1. ScInAlN3 (P21): DFT (PBE) mass density 4.693 g cm⁻³, avg. NN distance r_NN 1.988 Å
2. TiZrBa₂O₆ (P4/mmm), initialized in orthorhombic Pmm2: DFT (PBE) mass density 5.986 g cm⁻³, avg. NN distance r_NN 2.206 Å, a 5.830 Å, c lattice constant 4.160 Å, shortest distance between titanium and a neighbouring atom 1.998 Å
3. ordered MoS₁.₅Te₀.₅ (P6̄m2), P3m1 atomic arrangement with 15% mixed pairs: PBE+D3(BJ) mass density 6.131 g cm⁻³, avg. NN distance r_NN 2.484 Å, a 3.227 Å, c lattice constant 24.98 Å
4. Pb₄Sn₂Se₃Te₃ (Cm): DFT (PBEsol) mass density 7.730 g cm⁻³, avg. NN distance r_NN 3.009 Å, a 7.592 Å, b 13.26 Å, c lattice constant 7.633 Å, angle β between the conventional lattice vectors a and c 109.5 degrees
5. CrNbW₂N₄ (P3m1): DFT (r2SCAN) mass density 12.04 g cm⁻³, avg. NN distance r_NN 2.130 Å, a 2.840 Å, c lattice constant 22.45 Å, average distance from the Nb site to its 6 nearest neighbors 2.228 Å
6. Mo₃NbS₈ (Pm): PBE+D3(BJ) mass density 4.967 g cm⁻³, avg. NN distance r_NN 2.419 Å, a 5.645 Å, b 3.203 Å, c lattice constant 11.90 Å, angle β between the conventional lattice vectors a and c 98.19 degrees
7. wurtzite GaSb (P6₃mc): DFT (PBEsol) mass density 5.607 g cm⁻³, avg. NN distance r_NN 2.638 Å, a 4.299 Å, c lattice constant 7.086 Å, average distance from the Sb site to its 4 nearest neighbors 2.641 Å [observed: GaSb (zincblende, F-43m): density 5.62 g/cm³]
8. ReB2-type RuB₂: DFT (PBEsol) mass density 7.753 g cm⁻³, avg. NN distance r_NN 1.957 Å, a 2.896 Å, c lattice constant 7.235 Å, average distance from the Ru site to its 8 nearest neighbors 2.196 Å [observed: RuB2 (Pmmn): density 7.567 g/cm³ (X-ray)]
9. Se₂MoO₉ (Cmmm): DFT (PBE) mass density 4.059 g cm⁻³, avg. NN distance r_NN 1.841 Å, a 7.002 Å, b 12.47 Å, c lattice constant 3.730 Å, average distance from the Se site to its 6 nearest neighbors 1.850 Å
10. AuYLiP₂ (Pmmm): DFT (PBEsol) mass density 7.049 g cm⁻³, avg. NN distance r_NN 2.530 Å, a 3.836 Å, b 3.843 Å, c lattice constant 5.669 Å, average distance from the Au site to its 8 nearest neighbors 2.634 Å
11. ordered Mg₀.₇₅Cd₀.₂₅O (Pm3̄m), +1% (001) biaxial strain: DFT (PBEsol) mass density 4.816 g cm⁻³, avg. NN distance r_NN 2.181 Å, minimum first-shell distance around Cd 2.181 Å, maximum first-shell bond length around cadmium 2.220 Å, (001) out-of-plane strain -0.774 %
12. zincblende GaAs (F4̄3m), +1.5% (001) biaxial strain: DFT (r2SCAN) mass density 5.192 g cm⁻³, avg. NN distance r_NN 2.468 Å, minimum first-shell distance around Ga 2.468 Å, maximum first-shell bond length around gallium 2.468 Å, (001) out-of-plane strain -1.289 % [observed: unstrained GaAs (zincblende, F-43m): density 5.32 g/cm³ (300 K)]
13. VMoTiN₃ (Imm2): DFT (r2SCAN) mass density 6.925 g cm⁻³, avg. NN distance r_NN 2.066 Å, a 2.954 Å, b 4.214 Å, c lattice constant 9.122 Å, average distance from the Mo site to its 6 nearest neighbors 2.161 Å
14. Hf3Pt (P63/mmc): DFT (PBEsol) mass density 15.75 g cm⁻³, avg. NN distance r_NN 2.900 Å, a 5.931 Å, c lattice constant 5.056 Å, average distance from the Hf site to its 12 nearest neighbors 3.014 Å
15. elpasolite YNaCs₂Cl₆: DFT (PBEsol) mass density 3.256 g cm⁻³, avg. NN distance r_NN 2.845 Å, a 10.64 Å, average distance from the Y site to its 6 nearest neighbors 2.600 Å [observed: a = 10.732 Å (elpasolite (cubic K2NaAlF6 type), powder X-ray diffraction)]
16. PbTe (P6₃/mmc): DFT (PBEsol) mass density 6.699 g cm⁻³, avg. NN distance r_NN 3.137 Å, a 5.433 Å, c lattice constant 6.492 Å, shortest distance between lead and a neighbouring atom 3.137 Å [observed: PbTe (rock-salt, Fm-3m): density 8.22 g/cm³]
17. C15 V₂Zr (Fd3̄m), +2.4% (001) biaxial strain: DFT (r2SCAN) mass density 6.460 g cm⁻³, avg. NN distance r_NN 2.702 Å, minimum first-shell distance around Zr 2.957 Å, maximum first-shell bond length around zirconium 3.186 Å, (001) out-of-plane strain -3.891 % [observed: unstrained V2Zr (Fd-3m): density 6.4 g/cm³]
18. SnPbTe₂ (Pmm2): DFT (PBE) mass density 6.993 g cm⁻³, avg. NN distance r_NN 3.148 Å, a 4.583 Å, b 6.497 Å, c lattice constant 4.635 Å, average distance from the Te site to its 6 nearest neighbors 3.258 Å
19. FeCo (Cmmm): DFT (PBE) mass density 8.337 g cm⁻³, avg. NN distance r_NN 2.451 Å, a 2.828 Å, b 4.039 Å, c lattice constant 4.003 Å, shortest distance between cobalt and a neighbouring atom 2.451 Å [observed: FeCo (wairauite, Pm-3m): density 8.23 g/cm³ (calculated from X-ray cell)]
20. Fe₂CuScS₄ (P4/mmm): DFT (PBE) mass density 4.480 g cm⁻³, avg. NN distance r_NN 2.374 Å, a 4.381 Å, c lattice constant 6.729 Å, average distance from the Fe site to its 5 nearest neighbors 2.257 Å
21. Ni₂Pd₃CoSi₃ (P3m1): DFT (r2SCAN) mass density 7.618 g cm⁻³, avg. NN distance r_NN 2.309 Å, a 3.803 Å, c lattice constant 10.09 Å, avg. 1NN shell distance (Pd site) 2.652 Å
22. NbW₃SSe₇ (P3m1): PBE+D3(BJ) mass density 8.583 g cm⁻³, avg. NN distance r_NN 2.529 Å, a 3.297 Å, c lattice constant 25.27 Å, average distance from the Nb site to its 6 nearest neighbors 2.571 Å
23. ordered Ge₀.₅Si₀.₅C (R3m): DFT (PBEsol) mass density 4.662 g cm⁻³, avg. NN distance r_NN 1.905 Å, a 3.155 Å, c lattice constant 15.46 Å, average distance from the Ge site to its 4 nearest neighbors 1.958 Å
24. Sr2TiSnO6 (Pmm2): DFT (PBEsol) mass density 5.750 g cm⁻³, avg. NN distance r_NN 2.090 Å, a 3.982 Å, b 7.919 Å, c lattice constant 4.010 Å, average distance from the Sr site to its 12 nearest neighbors 2.819 Å